Within r²SCAN, Cu2CoSiTe4 in I-42m is found to have a calculated density of 5.81 g/cm^3, a decomposition energy ΔEd (compound minus competing phases) of 72 meV atom⁻¹ and an atomisation energy per atom of 3.38 eV per atom.

Nb2MoO6 in P2/c was studied in r²SCAN, where its ΔHf equals -2.57 eV per atom.